DFT results

Within the learned potential PET-OMATPES, at its own relaxed structure and not DFT's, CuMn4Ta3O12 (space group R3) is found to have an equilibrium volume predicted by a machine-learned interatomic potential of 11.45 Å^3/atom, a formation energy from a machine learning potential at its own optimized geometries of -2.435 eV/atom and a formation energy with respect to competing phases, with relaxations and energies from the same ML interatomic potential of 74 meV per atom.

Within r2SCAN+rVV10, RhBS2 (space group I-42d) is found to have a heat of formation of -0.24 eV/atom.